Calculated properties

HSE run on tetragonal Ti3NbRu4 (No. 123), neutral vacancy on the titanium sublattice (site 1 of 2), 32-site supercell, all Δμ = 0 relative to the elemental phases (remark: doubtful: it includes the strain energy of another functional's geometry) finished: formation energy = 3.39 eV
r²SCAN run on monoclinic InGa2P3 (No. 3), neutral gallium-on-phosphorus antisite (next to 2 Ga and 2 In), 24-site supercell, all Δμ = 0 relative to the elemental phases (remark: doubtful) finished: formation energy = 2.26 eV
LDA run on trigonal RbNaIrF6 (No. 149), neutral sodium interstitial, 27-site supercell, all Δμ = 0 relative to the elemental phases (remark: doubtful: it includes the strain energy of another functional's geometry) finished: formation energy = -3.55 eV
r²SCAN run on monoclinic ordered Pb3CdSe0.5Te3.5 (No. 6), neutral lead-on-cadmium antisite (next to 6 Te), 32-site supercell, all Δμ = 0 relative to the elemental phases finished: formation energy = -0.15 eV
r²SCAN+rVV10 run on hexagonal Co4NiCu (No. 174), neutral vacancy on the copper sublattice, 36-site supercell, all Δμ = 0 relative to the elemental phases finished: formation energy = 1.46 eV
r²SCAN run on monoclinic MgPd7Sb2As2 (No. 12), neutral boron in an interstitial position, 48-site supercell, all Δμ = 0 relative to the elemental phases (remark: doubtful) finished: formation energy = 0.63 eV
r²SCAN run on Bi2Sb2STe5, neutral Bi vacancy (next to 2 S and 4 Te) in a sheet, 20-atom cell, from the pure elements (remark: doubtful: the cell, or its vacuum, may be too small for this result) finished: formation energy = 1.72 eV
r²SCAN+rVV10 run on triclinic Na4CoO4 (No. 2), neutral vacancy on the sodium sublattice (site 3 of 4), 36-site supercell, all Δμ = 0 relative to the elemental phases (remark: not the ground state; doubtful: it includes the strain energy of another functional's geometry) finished: formation energy = 3.35 eV
rVV10 run on monoclinic TaW3S5Te3 (No. 6), neutral vacancy on the tellurium sublattice (site 1 of 3), 24-site supercell, all Δμ = 0 relative to the elemental phases finished: formation energy = 2.16 eV
LDA run on trigonal In5GaP2As4 (No. 156), neutral vacancy on the indium sublattice (site 5 of 5), 48-site supercell, all Δμ = 0 relative to the elemental phases (remark: doubtful: it includes the strain energy of another functional's geometry) finished: formation energy = 3.32 eV
HSE run on rhombohedral Ca2SbAt (No. 166), neutral helium in an interstitial position, 28-site supercell, all Δμ = 0 relative to the elemental phases (remark: doubtful: it includes the strain energy of another functional's geometry) finished: formation energy = 0.58 eV
HSE run on hexagonal ordered Ta0.6Nb0.4N (No. 187), neutral tantalum-on-niobium antisite, 40-site supercell, all Δμ = 0 relative to the elemental phases (remark: doubtful: it includes the strain energy of another functional's geometry) finished: formation energy = -0.01 eV